Calculated properties

Task: estimate the r²SCAN result for RbTlGeCl5Br (Imm2).
Answer: volume 28 Å³ per atom

Q: What does EV93 give for MgHg3O4 (Cmmm)?
A: The calculated band gap is 0.0 eV.

Q: What does SevenNet-0 (machine-learned potential) give for Sc$_6$Bi$_3$TeSe$_2$ (No. 12)?
A: The volume is 25 Å³ per atom.

Q: What does HSE give for Fe3Zn (Cmmm)?
A: The density of states within about 0.4 eV of the Fermi level is 0.429 states/eV per atom, the spin polarisation near the Fermi level is -51.53 % and the largest spin moment on one atom is 3.024 μB.

Q: What does optB88-vdW give for HfPtS$_4$ (No. 164)?
A: The lowest optical phonon at the zone centre (negative if imaginary) is 28.35 cm⁻¹.

Q: What does PBEsol+DMFT give for WRh$_2$Al (No. 123)?
A: The largest lasting moment of a d shell in the paramagnet is 0.040 μB, the largest instantaneous moment of a d shell is 1.196 μB and the mass enhancement of the quasiparticles is 1.055.

Task: estimate the GGA-PBEsol result for SbSO$_3$F (No. 11).
Answer: mean electronic relative permittivity 3.450 and long-wavelength refractive index (mean over directions) 1.857

Task: estimate the HSE result for strontium tin oxide (No. 12).
Answer: calculated band gap 3.9 eV
Experimentally, SrSnO3 (perovskite, Pnma) has an optical gap of 4.06 eV.

Q: What does r²SCAN give for TaCrSiC$_3$ (No. 156)?
A: The lowest optical phonon at the zone centre (negative if imaginary) is 95.69 cm⁻¹.

Task: estimate the r²SCAN result for SrMgAl$_4$ (No. 191) (+2% [11$\bar{2}$0] uniaxial strain, lateral dimensions fixed).
Answer: density of states within about 0.2 eV of the Fermi level 0.491 states/eV per atom

Task: estimate the r²SCAN result for spinel CdAl2O4 (Fd-3m).
Answer: lattice constant a 8.376 Å, density 5.208 g/cm³, mean distance to the nearest neighbour 1.964 Å, shortest distance from Al to its first shell of neighbours 1.940 Å and longest distance from Al to its first shell of neighbours 1.940 Å

Task: estimate the mBEEF result for ScPdAgZn (No. 216).
Answer: density of states within about 0.2 eV of the Fermi level 0.486 states/eV per atom and mean Fermi velocity 6.703 10⁵ m/s

Q: What does r2SCAN-L give for K2PdS2 (Cmc21)?
A: The mean electron mass is 0.87 electron masses.

Q: What does r²SCAN give for MgAgCl3 (P-31m) (+2.4% biaxial strain in the (11-20) plane, other dimensions held)?
A: The energy relative to the unstrained cell is 4.167 meV/atom and the mean in-plane stress, positive in tension is 1.110 GPa.

Task: estimate the HSE12 result for BaMg$_4$Ga$_2$Si (No. 123).
Answer: density of states within about 0.2 eV of the Fermi level 0.272 states/eV per atom

Q: What does r²SCAN give for ZrPd$_3$B (No. 221)?
A: The density is 9.302 g/cm³, the mean distance to the nearest neighbour is 2.285 Å, the lattice constant a is 4.221 Å and the mean distance from the Pd site to its 2 nearest neighbours is 2.111 Å.